First-principles data

crystal, symmetry, case, method, remark, result
cubic TaC, "Fm-3m, cubic", "freestanding 2.23 nm (100) film, thickness of 10 atomic planes", r²SCAN, -, geometry-optimised interlayer separation (layers 1 and 2 from the top) 2.207 Å; geometry-optimised interlayer separation (layers 2 and 3 from the top) 2.217 Å; geometry-optimised interlayer separation (layers 3 and 4 from the top) 2.237 Å
4H-SiC, -, "interstitial gold, 4H polytype, charge +1, on the Si site with 4 C at 1.89 to 1.90 Å, atom: Au with 4 C at 2.05 to 2.44 Å and 1 Si at 2.27 Å, part of the defect", PBEsol ΔSCF on r2SCAN geometries, "such values missed their lab check, which had only other elements; the frozen core may make Au's shifts too large", Au 4f XPS chemical shift vs. Au on the Si site (q = -3) 2.67 eV